Compound & Symmetry & Case & Method & Remark & Result \\
\hline
Al$_{3}$In$_{2}$As$_{2}$P$_{3}$ & Cm & - & GFN1-xTB (tight binding) & - & volume per atom 23.2 Å3/atom \\
(11-20) AlTlPAs surface & P3m1 & 4.1 Å film & GGA-PBEsol & - & mean nearest-neighbor separation 2.405 Å; geometric slab thickness excluding atomic radii 2.936 Å; minimum nearest-neighbour distance 2.314 Å \\
GaInS$_{2}$ & R3m & ultrathin sheet, 3 layers & PBE+D3(BJ) & - & harmonic average of the effective mass of holes over crystal directions 3.313 m₀ \\
(110) Ni$_{2}$PtFe surface & Imma & 6.3 Å film & BLYP & - & calculated band gap 0.00 eV \\
In$_{2}$GaB$_{3}$Al$_{2}$P$_{8}$ & Pm & - & PET-MAD-S 1.6 (machine-learned potential) & - & longitudinal wave velocity of the polycrystalline aggregate 6.950 km s⁻¹; shear sound speed (polycrystalline) 4.085 km s⁻¹; Debye temperature from elastic constants 514.8 K \\
Pt$_{2}$Li & Fd-3m & - & LAK & doubtful & density of states N(E) averaged over approximately E$_{F}$ ± 0.4 eV 0.345 states/eV per atom \\
BaB$_{2}$S$_{4}$ & Cc & neutral B-on-S antisite defect (B$_\text{S}$) (site 1 of 4), 28-atom cell & GGA-PBEsol & - & total magnetic moment per cell 1 μB; maximum site-projected spin moment 0.250 μB \\
Pt$_{3}$TiSSe$_{7}$ & Pm & Br incorporated on the Se sublattice (Br$_\text{Se}$) (site 6 of 7), 7.14% Br & r2SCAN+D3(BJ) & doubtful & density of states N(E) averaged over approximately E$_{F}$ ± 0.4 eV 0.239 states/eV per atom \\